## tetragonal SrAl2TiO6 (I-42m)
RPBE results
mean electron mass: 1.50 electron masses

## rhombohedral Ag2TaSbO6 (R-3), under +5.4% shear between [1-100] and [0001]
GGA-PBE results
remark: doubtful
mean electron mass: 0.29 electron masses

## orthorhombic Zn2Hg2S3Se (Pmm2), -0.8% uniaxial deformation along [100]
GGA-PBE results
remark: doubtful: the gap is so narrow that the bands may be inverted
mean electron mass: 0.04 electron masses

## tetragonal Li4SnO4 (I4/m)
GGA-PBEsol results
mean electron mass: 0.57 electron masses

## K2NiF4-type Sr2TiO4, (110) biaxial strain, ε = +2%
GGA-PBE results
remark: doubtful
mean electron mass: 0.64 electron masses

## orthorhombic Na2AuCuO4 (Amm2)
PBEsol+U results
remark: doubtful: the gap is so narrow that the bands may be inverted
mean electron mass: 0.84 electron masses

## monoclinic In3AlN4 (Pm)
optB88-vdW results
mean electron mass: 0.08 electron masses

## GaSe, two-dimensional crystal, at the lattice parameters of GaTe
GGA-PBEsol results
mean electron mass: 0.19 electron masses

## trigonal Al3AsP2 (P3m1)
PBEsol+D3(BJ) results
mean electron mass: 0.31 electron masses

## cubic RbGaO2 (Fd-3m), (001) in-plane biaxial strain of +2%, no out-of-plane cell relaxation
GGA-PBEsol results
mean electron mass: 0.30 electron masses

## tetragonal CuGaI4 (I-4), (001) biaxial strain, ε = +0.75%
GGA-PBE results
remark: doubtful
mean electron mass: 0.77 electron masses

## W2Mo2STe7 (Pm), -1% uniaxial strain along [100]
r²SCAN results
remark: doubtful
mean electron mass: 0.53 electron masses

## 2H-WS2 (P63/mmc)
LAK results
mean electron mass: 0.54 electron masses

## monoclinic W4S7Te (Cm), -0.8% uniaxial deformation along [100]
vdW-DF2 results
mean electron mass: 0.55 electron masses

## Sc2Cd3SnO8 (Cm), +3% uniaxial strain along [001]
r²SCAN results
mean electron mass: 0.33 electron masses

## AlN (Fm-3m), at 6 GPa
GGA-PBE results
mean electron mass: 0.42 electron masses